Relaxed structures from a DFT study of interstitial Zn at the perfect screw dislocation in Si (Fd-3m)

They can include metastable forms and reference structures, such as a clean host or a free molecule. Learned potentials proposed many of the starting structures, and made any amorphous part.

The defect in the dipole's cell (Si576Zn), relaxed in r2SCAN:
577
Lattice="20.3435 -18.8596 1.9249 19.8426 18.8596 -1.9245 0 0 15.3992" pbc="T T T"
Si 28.889 9.812 -0.963
Si 13.285 8.964 -0.684
Si 26.655 9.069 -0.733
Si 13.278 6.609 -0.621
Si 24.413 13.009 -0.578
Si 17.761 5.876 -0.457
Si 24.432 5.928 -0.534
Si 19.973 9.04 -0.491
Si 15.503 9.774 -0.548
Si 22.194 9.845 -0.536
Si 15.504 12.133 -0.514
Si 22.19 12.203 -0.484
Si 19.979 6.684 -0.448
Si 17.723 12.935 -0.441
Si 17.787 3.522 -0.316
Si 17.701 15.29 -0.31
Si 19.913 16.106 -0.291
Si 15.73 0.363 -0.024
Si 22.254 0.42 -0.031
Si 39.064 0.388 0.012
Si 19.855 18.458 -0.045
Si 13.566 -0.453 0.051
Si 5.6 0.443 0.08
Si 24.638 -3.493 0.403
Si 13.501 -2.812 0.361
Si 5.487 2.788 0.358
Si 34.512 3.47 0.379
Si 26.87 -2.7 0.548
Si 32.284 2.651 0.492
Si 11.317 -3.703 0.643
Si 7.718 3.512 0.609
Si 11.305 -6.022 0.716
Si 7.71 5.887 0.706
Si 30.015 6.647 0.827
Si 29.144 -9.029 0.926
Si 29.144 -6.663 0.852
Zn 29.011 0.094 0.92
Si 30.018 9.012 0.909
Si 9.054 -6.688 1.039
Si 9.925 9.019 0.977
Si 27.781 5.918 1.132
Si 9.925 6.655 1.054
Si 31.355 -5.883 1.194
Si 27.781 3.568 1.19
Si 12.161 9.763 1.194
Si 25.544 9.85 1.234
Si 31.34 -3.499 1.302
Si 14.409 5.842 1.349
Si 25.544 12.214 1.298
Si 6.764 -2.664 1.376
Si 12.202 2.678 1.353
Si 16.63 6.646 1.442
Si 23.321 6.707 1.404
Si 16.625 9.002 1.392
Si 23.317 9.064 1.371
Si 18.846 9.807 1.433
Si 14.38 12.915 1.398
Si 4.546 -3.487 1.498
Si 33.58 -2.8 1.539
Si 25.569 2.786 1.52
Si 14.423 3.485 1.495
Si 21.1 5.906 1.484
Si 18.84 12.162 1.476
Si 21.057 12.968 1.464
Si 10.284 -0.55 1.604
Si 18.911 2.736 1.643
Si 21.123 3.551 1.619
Si 21.031 15.322 1.603
Si 33.464 -0.459 1.823
Si 23.375 -0.379 1.919
Si 2.201 0.419 1.905
Si 12.402 0.354 1.885
Si 18.968 0.386 1.92
Si 25.56 0.439 1.872
Si 35.692 0.36 1.915
Si 16.767 -0.433 1.964
Si 6.679 -0.339 2.026
Si 19.159 -16.12 2.178
Si 21.37 -15.303 2.201
Si 21.278 -3.536 2.216
Si 16.827 -2.786 2.19
Si 21.349 -12.948 2.332
Si 19.087 -6.699 2.34
Si 14.615 -3.592 2.291
Si 23.491 -2.721 2.269
Si 35.648 2.705 2.256
Si 4.362 3.578 2.284
Si 16.877 -12.221 2.368
Si 23.567 -12.143 2.409
Si 16.873 -9.862 2.42
Si 23.567 -9.785 2.443
Si 19.095 -9.056 2.381
Si 14.627 -5.948 2.419
Si 21.307 -5.891 2.353
Si 14.651 -13.027 2.454
Si 25.791 -6.618 2.522
Si 10.153 -2.774 2.511
Si 12.409 -9.1 2.616
Si 25.787 -8.976 2.582
Si 12.413 -6.749 2.627
Si 28.046 -3.476 2.614
Si 31.146 3.463 2.555
Si 28.03 -5.85 2.717
Si 8.812 2.869 2.655
Si 31.146 5.833 2.685
Si 8.711 0.563 2.932
Si 28.893 9.817 2.889
Si 7.934 -5.869 3.031
Si 11.057 5.851 3.046
Si 32.508 -6.744 3.112
Si 28.905 2.824 3.094
Si 26.672 6.68 3.118
Si 26.667 9.047 3.121
Si 7.946 -3.499 3.152
Si 28.789 0.5 3.207
Si 11.059 3.484 3.185
Si 13.283 6.633 3.231
Si 13.279 8.994 3.167
Si 30.254 -2.758 3.278
Si 24.442 5.923 3.32
Si 15.504 9.781 3.301
Si 22.191 9.838 3.31
Si 15.5 12.137 3.333
Si 24.408 13 3.26
Si 17.754 5.87 3.39
Si 19.973 6.678 3.398
Si 19.969 9.035 3.356
Si 22.187 12.196 3.361
Si 17.719 12.941 3.407
Si 34.711 -3.589 3.456
Si 3.397 -2.717 3.479
Si 15.561 2.697 3.477
Si 17.777 3.514 3.529
Si 24.461 3.569 3.452
Si 17.699 15.297 3.539
Si 36.925 -2.783 3.554
Si 22.247 2.765 3.561
Si 19.909 16.11 3.561
Si 3.247 -0.376 3.817
Si 26.709 -0.362 3.834
Si 36.879 -0.43 3.784
Si 15.597 0.355 3.837
Si 22.303 0.415 3.83
Si 39.085 0.387 3.833
Si 19.844 18.46 3.823
Si 13.373 -0.461 3.934
Si 20.107 -0.402 3.859
Si 5.41 0.438 3.896
Si 32.499 0.355 3.884
Si 22.496 -16.091 4.099
Si 18.026 -15.345 4.133
Si 17.949 -3.57 4.129
Si 20.16 -2.754 4.111
Si 13.487 -2.806 4.209
Si 5.474 2.797 4.209
Si 34.522 3.487 4.248
Si 18.004 -12.988 4.272
Si 24.688 -12.928 4.336
Si 20.225 -12.18 4.265
Si 20.218 -9.823 4.308
Si 15.752 -6.729 4.331
Si 22.433 -6.661 4.305
Si 17.971 -5.925 4.258
Si 24.628 -3.497 4.261
Si 30.434 -0.595 4.35
Si 13.533 -12.251 4.429
Si 15.753 -9.087 4.362
Si 22.44 -9.019 4.353
Si 24.654 -5.856 4.405
Si 26.846 -2.69 4.404
Si 32.302 2.679 4.389
Si 26.91 -12.147 4.509
Si 13.535 -9.896 4.495
Si 26.91 -9.791 4.524
Si 11.256 -3.531 4.457
Si 7.658 3.687 4.495
Si 11.264 -5.906 4.551
Si 7.669 6.006 4.572
Si 29.15 -6.683 4.705
Si 30.016 6.645 4.678
Si 29.14 -9.042 4.772
Si 9.93 9.026 4.83
Si 30.019 9.01 4.756
Si 9.049 -6.677 4.895
Si 9.921 6.668 4.899
Si 31.407 -6.036 5.033
Si 27.795 5.891 5.023
Si 31.422 -3.721 5.121
Si 27.803 3.524 5.119
Si 12.165 9.761 5.073
Si 25.535 9.858 5.068
Si 25.532 12.216 5.142
Si 6.772 -2.696 5.196
Si 12.21 2.649 5.228
Si 14.406 5.831 5.195
Si 23.316 6.706 5.25
Si 16.625 9.001 5.24
Si 23.313 9.063 5.218
Si 4.551 -3.502 5.335
Si 14.429 3.469 5.347
Si 21.097 5.906 5.329
Si 16.627 6.642 5.291
Si 18.847 9.808 5.28
Si 18.843 12.165 5.321
Si 14.389 12.909 5.258
Si 21.063 12.974 5.31
Si 33.603 -2.812 5.392
Si 25.575 2.783 5.389
Si 21.041 15.33 5.449
Si 8.689 0.533 5.452
Si 18.906 2.737 5.485
Si 21.119 3.55 5.462
Si 33.683 -0.451 5.705
Si 6.571 -0.371 5.73
Si 18.973 0.385 5.733
Si 25.632 0.44 5.739
Si 16.78 -0.435 5.758
Si 23.424 -0.374 5.792
Si 2.204 0.419 5.8
Si 35.846 0.362 5.774
Si 12.292 0.323 5.876
Si 19.164 -16.123 6.02
Si 21.376 -15.312 6.044
Si 16.823 -2.785 6.029
Si 14.612 -3.595 6.135
Si 21.283 -3.531 6.072
Si 23.497 -2.717 6.131
Si 35.68 2.702 6.103
Si 4.359 3.577 6.139
Si 21.352 -12.956 6.179
Si 16.882 -12.212 6.222
Si 19.097 -9.05 6.233
Si 19.09 -6.695 6.194
Si 21.309 -5.887 6.207
Si 14.661 -13.016 6.319
Si 23.572 -12.153 6.258
Si 16.876 -9.855 6.273
Si 23.564 -9.797 6.292
Si 14.629 -5.95 6.259
Si 12.406 -9.093 6.439
Si 25.791 -9.016 6.427
Si 12.407 -6.735 6.428
Si 25.785 -6.655 6.368
Si 28.013 -3.515 6.441
Si 8.82 2.755 6.362
Si 31.127 3.475 6.427
Si 10.161 -2.885 6.502
Si 31.136 5.846 6.544
Si 28.013 -5.878 6.563
Si 28.889 9.815 6.734
Si 10.261 -0.579 6.781
Si 30.421 -0.628 6.786
Si 7.917 -5.867 6.886
Si 11.041 5.845 6.89
Si 26.646 6.732 6.945
Si 32.516 -6.75 7.011
Si 7.915 -3.5 7.029
Si 30.27 -2.935 6.98
Si 11.028 3.478 7.007
Si 13.288 8.957 7.017
Si 26.653 9.079 6.957
Si 28.918 2.745 7.051
Si 13.28 6.604 7.079
Si 24.41 13.013 7.111
Si 17.759 5.878 7.239
Si 24.433 5.929 7.168
Si 19.977 6.686 7.245
Si 19.971 9.042 7.205
Si 15.505 9.771 7.152
Si 22.193 9.846 7.158
Si 15.508 12.128 7.186
Si 22.188 12.205 7.212
Si 34.723 -3.596 7.308
Si 3.414 -2.715 7.32
Si 15.576 2.706 7.333
Si 24.446 3.574 7.305
Si 17.725 12.933 7.259
Si 36.932 -2.785 7.414
Si 22.233 2.769 7.407
Si 17.785 3.524 7.378
Si 17.707 15.288 7.391
Si 19.917 16.106 7.409
Si 32.443 0.318 7.602
Si 13.563 -0.453 7.744
Si 3.374 -0.372 7.676
Si 20.066 -0.401 7.7
Si 36.907 -0.435 7.676
Si 15.726 0.364 7.667
Si 22.269 0.417 7.664
Si 39.086 0.39 7.704
Si 19.861 18.458 7.656
Si 26.67 -0.369 7.751
Si 5.598 0.443 7.779
Si 22.491 -16.088 7.957
Si 18.045 -15.337 7.981
Si 17.939 -3.564 7.977
Si 20.149 -2.752 7.959
Si 28.801 0.533 8.001
Si 18.015 -12.983 8.12
Si 20.233 -12.177 8.112
Si 17.963 -5.92 8.108
Si 24.642 -3.501 8.112
Si 13.5 -2.812 8.058
Si 5.486 2.787 8.057
Si 34.531 3.472 8.084
Si 24.69 -12.928 8.196
Si 20.223 -9.821 8.156
Si 15.75 -9.082 8.213
Si 22.444 -9.017 8.201
Si 15.744 -6.725 8.183
Si 22.436 -6.66 8.154
Si 32.313 2.65 8.207
Si 13.525 -12.232 8.282
Si 13.523 -9.867 8.344
Si 24.659 -5.86 8.251
Si 11.316 -3.702 8.341
Si 26.864 -2.695 8.263
Si 7.717 3.51 8.309
Si 26.904 -12.128 8.408
Si 26.908 -9.778 8.403
Si 11.305 -6.021 8.414
Si 7.71 5.884 8.406
Si 30.013 6.672 8.531
Si 29.144 -9.038 8.628
Si 29.148 -6.676 8.556
Si 30.02 9.031 8.61
Si 9.054 -6.686 8.736
Si 9.927 9.012 8.679
Si 27.76 6.003 8.848
Si 9.925 6.65 8.755
Si 31.379 -5.947 8.896
Si 27.75 3.679 8.916
Si 12.167 9.744 8.902
Si 25.534 9.874 8.918
Si 31.387 -3.59 8.987
Si 25.539 12.23 8.989
Si 6.763 -2.664 9.074
Si 12.202 2.679 9.052
Si 14.409 5.843 9.051
Si 16.631 6.645 9.142
Si 23.311 6.715 9.097
Si 16.626 9.002 9.094
Si 23.313 9.072 9.067
Si 18.847 9.806 9.133
Si 14.386 12.907 9.102
Si 4.544 -3.484 9.192
Si 33.603 -2.812 9.236
Si 25.566 2.787 9.232
Si 14.423 3.486 9.195
Si 21.093 5.91 9.179
Si 18.84 12.162 9.178
Si 21.058 12.969 9.163
Si 10.284 -0.549 9.301
Si 18.903 2.738 9.338
Si 21.113 3.555 9.312
Si 21.031 15.323 9.306
Si 33.556 -0.461 9.506
Si 23.347 -0.373 9.636
Si 2.205 0.419 9.606
Si 12.403 0.354 9.582
Si 18.955 0.388 9.603
Si 25.526 0.432 9.6
Si 35.758 0.361 9.606
Si 16.758 -0.432 9.653
Si 6.677 -0.338 9.726
Si 19.167 -16.118 9.875
Si 21.376 -15.301 9.899
Si 21.277 -3.535 9.916
Si 16.825 -2.784 9.887
Si 21.351 -12.946 10.031
Si 19.088 -6.698 10.04
Si 14.614 -3.59 9.99
Si 23.487 -2.715 9.969
Si 35.674 2.705 9.953
Si 4.363 3.578 9.985
Si 16.884 -12.217 10.069
Si 23.568 -12.143 10.109
Si 16.876 -9.859 10.121
Si 23.567 -9.785 10.143
Si 19.097 -9.054 10.081
Si 14.629 -5.944 10.118
Si 21.306 -5.889 10.054
Si 14.661 -13.024 10.157
Si 25.791 -6.621 10.223
Si 10.153 -2.772 10.209
Si 31.157 3.495 10.237
Si 12.412 -9.09 10.316
Si 25.786 -8.978 10.284
Si 12.414 -6.742 10.326
Si 28.042 -3.484 10.306
Si 28.028 -5.856 10.415
Si 8.812 2.869 10.356
Si 31.153 5.858 10.381
Si 28.831 0.567 10.513
Si 8.71 0.562 10.631
Si 28.89 9.833 10.589
Si 7.933 -5.864 10.728
Si 11.058 5.849 10.749
Si 32.52 -6.77 10.823
Si 28.909 2.884 10.76
Si 26.633 6.764 10.802
Si 26.649 9.107 10.816
Si 7.946 -3.496 10.851
Si 30.278 -2.818 10.903
Si 11.06 3.483 10.886
Si 13.284 6.631 10.938
Si 13.28 8.992 10.878
Si 24.427 5.94 11.016
Si 15.505 9.779 11.005
Si 22.19 9.841 11.01
Si 15.501 12.135 11.039
Si 24.409 13 10.962
Si 24.437 3.584 11.143
Si 17.753 5.87 11.091
Si 19.972 6.679 11.098
Si 19.969 9.035 11.056
Si 22.187 12.198 11.062
Si 17.719 12.94 11.112
Si 34.719 -3.597 11.158
Si 3.397 -2.719 11.18
Si 15.56 2.698 11.178
Si 17.775 3.514 11.228
Si 17.696 15.296 11.247
Si 36.931 -2.787 11.257
Si 22.226 2.775 11.257
Si 19.908 16.109 11.266
Si 3.245 -0.378 11.521
Si 20.066 -0.403 11.548
Si 36.897 -0.434 11.492
Si 26.81 -0.299 11.52
Si 15.598 0.356 11.534
Si 22.241 0.424 11.513
Si 32.58 0.378 11.519
Si 39.097 0.386 11.539
Si 19.839 18.459 11.535
Si 13.374 -0.459 11.632
Si 5.409 0.438 11.598
Si 30.498 -0.588 11.704
Si 22.497 -16.091 11.8
Si 18.044 -15.34 11.833
Si 17.945 -3.569 11.828
Si 20.154 -2.752 11.808
Si 13.488 -2.803 11.909
Si 5.474 2.797 11.91
Si 34.54 3.495 11.936
Si 18.013 -12.983 11.972
Si 24.688 -12.928 12.036
Si 20.232 -12.174 11.965
Si 20.224 -9.816 12.008
Si 15.753 -6.725 12.031
Si 22.441 -6.649 12.004
Si 17.97 -5.923 11.958
Si 24.644 -3.464 11.953
Si 13.542 -12.237 12.126
Si 15.758 -9.081 12.061
Si 22.446 -9.009 12.053
Si 24.663 -5.832 12.103
Si 26.869 -2.643 12.092
Si 32.324 2.69 12.053
Si 26.911 -12.147 12.209
Si 13.539 -9.885 12.194
Si 26.911 -9.792 12.224
Si 11.257 -3.525 12.156
Si 7.658 3.687 12.196
Si 11.265 -5.899 12.25
Si 7.67 6.007 12.272
Si 29.149 -6.686 12.402
Si 30.014 6.665 12.368
Si 29.141 -9.044 12.472
Si 9.929 9.029 12.53
Si 30.02 9.024 12.453
Si 9.05 -6.665 12.595
Si 9.922 6.67 12.6
Si 31.405 -6.033 12.726
Si 27.761 3.644 12.729
Si 27.767 5.978 12.672
Si 31.415 -3.716 12.802
Si 12.159 9.779 12.778
Si 25.53 9.869 12.783
Si 6.773 -2.696 12.897
Si 12.212 2.648 12.93
Si 14.408 5.829 12.899
Si 16.627 9 12.943
Si 23.31 9.069 12.921
Si 25.531 12.223 12.851
Si 4.552 -3.503 13.037
Si 21.093 5.909 13.032
Si 16.63 6.641 12.994
Si 23.31 6.712 12.952
Si 18.849 9.806 12.982
Si 18.844 12.163 13.024
Si 14.382 12.916 12.958
Si 21.064 12.972 13.012
Si 33.595 -2.812 13.083
Si 25.565 2.799 13.066
Si 14.431 3.468 13.05
Si 8.691 0.533 13.152
Si 18.901 2.738 13.187
Si 21.111 3.554 13.165
Si 21.041 15.329 13.151
Si 33.674 -0.45 13.39
Si 6.573 -0.371 13.431
Si 18.963 0.386 13.437
Si 25.543 0.436 13.356
Si 16.774 -0.434 13.462
Si 23.344 -0.362 13.462
Si 2.202 0.416 13.507
Si 35.84 0.361 13.472
Si 12.297 0.323 13.579
Si 19.169 -16.123 13.723
Si 21.38 -15.311 13.747
Si 16.822 -2.784 13.729
Si 14.613 -3.593 13.835
Si 21.282 -3.529 13.768
Si 23.491 -2.702 13.818
Si 35.676 2.702 13.802
Si 4.359 3.577 13.84
Si 21.355 -12.955 13.88
Si 16.888 -12.207 13.92
Si 19.1 -9.048 13.933
Si 19.09 -6.693 13.893
Si 21.309 -5.884 13.905
Si 14.668 -13.01 14.014
Si 23.574 -12.15 13.959
Si 16.879 -9.852 13.972
Si 23.566 -9.794 13.992
Si 14.63 -5.947 13.959
Si 28.401 0.548 14.034
Si 12.408 -9.084 14.136
Si 25.792 -9.01 14.125
Si 12.408 -6.728 14.127
Si 25.786 -6.647 14.063
Si 28.005 -3.505 14.113
Si 8.821 2.756 14.062
Si 31.131 3.471 14.081
Si 10.163 -2.883 14.203
Si 30.442 -0.601 14.195
Si 31.132 5.842 14.227
Si 28.013 -5.869 14.256
Si 10.264 -0.578 14.483
Si 7.917 -5.864 14.589
Si 30.245 -2.884 14.632
Si 28.882 2.8 14.575
Si 11.041 5.847 14.59
Si 32.502 -6.724 14.719
Si 7.916 -3.498 14.731
Si 11.028 3.479 14.707
Si 26.65 6.719 14.652
Si 34.706 -3.589 15.01
Si 3.416 -2.718 15.023
Si 15.578 2.704 15.037
Si 24.444 3.573 14.992
Si 36.918 -2.782 15.116
Si 22.231 2.769 15.106
Si 32.392 0.327 15.268
Si 3.376 -0.375 15.379
Si 20.057 -0.401 15.407
Si 26.625 -0.387 15.363
Si 36.874 -0.432 15.39
Si 22.491 -16.089 15.661
Si 18.043 -15.337 15.681
Si 17.939 -3.565 15.677
Si 20.15 -2.752 15.658
Si 18.014 -12.983 15.82
Si 20.232 -12.176 15.812
Si 17.963 -5.921 15.808
Si 24.69 -12.926 15.896
Si 20.224 -9.82 15.856
Si 15.749 -9.083 15.912
Si 22.445 -9.015 15.901
Si 15.743 -6.726 15.882
Si 22.438 -6.658 15.852
Si 24.661 -5.854 15.946
Si 13.521 -12.232 15.974
Si 13.521 -9.868 16.04
Si 26.905 -12.124 16.107
Si 26.908 -9.773 16.101
